| compound | symmetry | system | functional | remark | result | experiment |
|---|---|---|---|---|---|---|
| tetragonal SbSe₃ | P4/mmm | [001], [100] shear strain component = +5.4% | r2SCAN meta-GGA | doubtful | mean Fermi velocity 10.77 10⁵ m/s | - |
| hexagonal zinc germanium nitride (ZnGeN₂) | P6̄m2 | same cell size and shape as ZnSiN₂ | DFT (PBE) | - | mean Fermi velocity 3.168 10⁵ m/s | - |
| tetragonal SrAl₂Ag | P4/mmm | - | PBE+D3(BJ) | doubtful | mean Fermi velocity 7.591 10⁵ m/s | - |
| cubic Pt₃Fe | Pm3̄m | same cell size and shape as Ni₃Fe | DFT (PBE) | doubtful | mean Fermi velocity 3.736 10⁵ m/s; spin polarisation near the Fermi level -30.88 % | - |
| hexagonal manganese telluride (MnTe) | P6₃/mmc | at 3 gigapascals | PW91 | - | mean Fermi velocity 3.044 10⁵ m/s; largest spin moment on one atom 3.525 μB | MnTe (NiAs type, P63/mmc) at ambient pressure: ordered moment 5 μB (for Mn) |
| B2 CoAl | Pm-3m | - | DFT (PBEsol) | doubtful | mean Fermi velocity 2.944 10⁵ m/s | - |
| trigonal HfWN₂ | P3̄m1 | - | WC | doubtful | mean Fermi velocity 3.986 10⁵ m/s | - |
| L11 NiCu | - | - | DFT (PBE) | - | mean Fermi velocity 3.538 10⁵ m/s; largest spin moment on one atom 0.214 μB | - |